Task: estimate the GGA-PBEsol result for a free-standing 2D crystal of TaSeTe in R3m (4 layers).
Answer: near-Fermi-level density of states (DOS, window half-width ≈ 0.2 eV) 0.855 states/eV per atom

Q: What does GGA-PBEsol give for the (11-20) facet of NiFe in P-6m2 (4.9 Å film)?
A: The near-Fermi-level density of states (DOS, window half-width ≈ 0.2 eV) is 0.995 states/eV per atom, the spin polarization P close to the Fermi level is -67.49 % and the largest on-site spin moment is 2.933 μB.

Q: What does revPBE give for the (001) facet of face-centered cubic titanium (10.1 Å film)?
A: The near-Fermi-level density of states (DOS, window half-width ≈ 0.2 eV) is 2.015 states/eV per atom.

Q: What does WC give for the (010) surface of TaW in Cmmm (18.5 Å film)?
A: The near-Fermi-level density of states (DOS, window half-width ≈ 0.2 eV) is 0.802 states/eV per atom.

Q: What does PW91 give for the (001) facet of Ni3Sn4 in C2/m (5.1 Å film)?
A: The near-Fermi-level density of states (DOS, window half-width ≈ 0.2 eV) is 0.748 states/eV per atom.

Q: What does GGA-PBEsol give for the (110) surface of W6C5 in C2/m (8.7 Å film)?
A: The near-Fermi-level density of states (DOS, window half-width ≈ 0.2 eV) is 0.371 states/eV per atom.

Task: estimate the AM05 result for the (010) facet of CoNiAlAs in Pmc21 (5.7 Å film).
Answer: near-Fermi-level density of states (DOS, window half-width ≈ 0.2 eV) 0.700 states/eV per atom

Q: What does GGA-PBE give for the (11-20) facet of TiAs (titanium monoarsenide) in P63/mmc (5.5 Å film)?
A: The near-Fermi-level density of states (DOS, window half-width ≈ 0.2 eV) is 0.671 states/eV per atom.

Q: What does GGA-PBE give for the (110) facet of B2 nickel monoaluminide in Pm-3m (14.3 Å film)?
A: The near-Fermi-level density of states (DOS, window half-width ≈ 0.2 eV) is 0.514 states/eV per atom.

Q: What does GGA-PBEsol give for ScVAl2 in Pmmm?
A: The near-Fermi-level density of states (DOS, window half-width ≈ 0.2 eV) is 0.829 states/eV per atom and the ⟨vF⟩ is 2.757 10⁵ m/s.

Task: estimate the WC result for the (111) facet of antifluorite diiridium phosphide (16.1 Å film) (remark: doubtful: the k-mesh, or the interpolation on it, may be too coarse).
Answer: near-Fermi-level density of states (DOS, window half-width ≈ 0.2 eV) 0.325 states/eV per atom

Task: estimate the GGA-PBE result for TiTaRu2 in P4/mmm.
Answer: near-Fermi-level density of states (DOS, window half-width ≈ 0.2 eV) 0.760 states/eV per atom and ⟨vF⟩ 3.497 10⁵ m/s

Task: estimate the LDA result for the (110) facet of MgCuSn in F-43m (10.9 Å film) (remark: doubtful).
Answer: near-Fermi-level density of states (DOS, window half-width ≈ 0.2 eV) 0.321 states/eV per atom

Q: What does LDA give for the (111) facet of CaF2-type cobalt disilicide (9.2 Å film)?
A: The near-Fermi-level density of states (DOS, window half-width ≈ 0.2 eV) is 0.661 states/eV per atom.

Q: What does LDA give for TiN (titanium(III) nitride)?
A: The near-Fermi-level density of states (DOS, window half-width ≈ 0.2 eV) is 0.397 states/eV per atom and the ⟨vF⟩ is 7.369 10⁵ m/s.

Q: What does GGA-PBE give for CoNiAs2 in P-3m1?
A: The near-Fermi-level density of states (DOS, window half-width ≈ 0.2 eV) is 0.690 states/eV per atom and the ⟨vF⟩ is 4.428 10⁵ m/s.

Q: What does GGA-PBEsol give for the (100) facet of MnP-type iron(III) phosphide in Pnma (7.6 Å film) (remark: not the ground state)?
A: The near-Fermi-level density of states (DOS, window half-width ≈ 0.2 eV) is 0.787 states/eV per atom, the spin polarization P close to the Fermi level is -20.20 % and the largest on-site spin moment is 1.097 μB.

Q: What does rVV10 give for the (001) facet of NaCl-type hafnium(IV) carbide (4.6 Å film)?
A: The near-Fermi-level density of states (DOS, window half-width ≈ 0.2 eV) is 0.129 states/eV per atom.

Q: What does rev-vdW-DF2 give for the (110) facet of B2 W0.5Mo0.5 (17.8 Å film)?
A: The near-Fermi-level density of states (DOS, window half-width ≈ 0.2 eV) is 0.665 states/eV per atom.

Task: estimate the optB88-vdW result for MgLaAuAl in F-43m.
Answer: near-Fermi-level density of states (DOS, window half-width ≈ 0.2 eV) 0.454 states/eV per atom and ⟨vF⟩ 6.593 10⁵ m/s

Q: What does PW91 give for MoNi3 in Pmmn?
A: The near-Fermi-level density of states (DOS, window half-width ≈ 0.2 eV) is 0.830 states/eV per atom.

Q: What does GGA-PBE give for ordered In0.5Ga0.5Te in R-3m?
A: The near-Fermi-level density of states (DOS, window half-width ≈ 0.2 eV) is 0.457 states/eV per atom and the ⟨vF⟩ is 8.301 10⁵ m/s.

Q: What does GGA-PBE give for the (11-20) facet of EuGe2-type calcium disilicide in P-3m1 (7.8 Å film)?
A: The near-Fermi-level density of states (DOS, window half-width ≈ 0.2 eV) is 0.376 states/eV per atom.

Task: estimate the GGA-PBE result for the (100) surface of IrCo4 in C2/m (3.6 Å film).
Answer: near-Fermi-level density of states (DOS, window half-width ≈ 0.2 eV) 1.561 states/eV per atom, spin polarization P close to the Fermi level -44.81 % and largest on-site spin moment 1.852 μB

Q: What does vdW-DF-C09 give for the (111) facet of Rh (elemental rhodium) (6.6 Å film)?
A: The near-Fermi-level density of states (DOS, window half-width ≈ 0.2 eV) is 1.698 states/eV per atom.

Q: What does GGA-PBEsol give for the (001) facet of FeSi-type manganese silicide (9.1 Å film)?
A: The near-Fermi-level density of states (DOS, window half-width ≈ 0.2 eV) is 0.575 states/eV per atom, the spin polarization P close to the Fermi level is -36.32 % and the largest on-site spin moment is 2.769 μB.

Task: estimate the GGA-PBEsol result for the (10-10) surface of CuZn in R-3m (4.5 Å film) (remark: doubtful).
Answer: near-Fermi-level density of states (DOS, window half-width ≈ 0.2 eV) 0.367 states/eV per atom

Task: estimate the GGA-PBEsol result for trigonal dititanium carbide in R-3m.
Answer: near-Fermi-level density of states (DOS, window half-width ≈ 0.2 eV) 0.629 states/eV per atom and ⟨vF⟩ 2.894 10⁵ m/s

Task: estimate the GGA-PBEsol result for the (001) facet of fcc indium metal (12.0 Å film) (remark: doubtful).
Answer: near-Fermi-level density of states (DOS, window half-width ≈ 0.2 eV) 0.481 states/eV per atom

Task: estimate the r²SCAN result for the (11-20) facet of CoNi in P-6m2 (4.9 Å film).
Answer: near-Fermi-level density of states (DOS, window half-width ≈ 0.2 eV) 0.990 states/eV per atom, spin polarization P close to the Fermi level -77.26 % and largest on-site spin moment 2.093 μB

Q: What does r²SCAN give for a sheet of SnTaVS6 in P312 (1 layer)?
A: The near-Fermi-level density of states (DOS, window half-width ≈ 0.2 eV) is 0.434 states/eV per atom, the spin polarization P close to the Fermi level is 74.35 % and the largest on-site spin moment is 1.668 μB.

Task: estimate the GGA-PBEsol result for the (10-11) facet of AlB2-type niobium diboride (12.5 Å film).
Answer: near-Fermi-level density of states (DOS, window half-width ≈ 0.2 eV) 0.264 states/eV per atom